transition-state theory on rev-vdW-DF2//r2SCAN+rVV10 predicts that the etch step (*O)2SiF2 + HCl(g) → (*O)SiClF2 + *OH (HCl breaking the Si-O back bond; once the site has reacted with 1 HF) on α-cristobalite SiO2(101) with 4.9 NH2 per nm² (1.63 nm² cell) (remark: r2SCAN+rVV10 missed its lab check on barriers; the surface is metastable, as it has a lower form) has a base-10 logarithm of the reaction rate in s⁻¹ per unoccupied site, starting from the gaseous reactant at 1 Torr and 25 °C of -14.1, a base-10 logarithm of the reaction rate in s⁻¹ per unoccupied site, starting from the gaseous reactant at 1 Torr and 250 °C of -7.2 and a base-10 logarithm of the reaction rate in s⁻¹ per unoccupied site, starting from the gaseous reactant at 1 Torr and 600 °C of -3.4.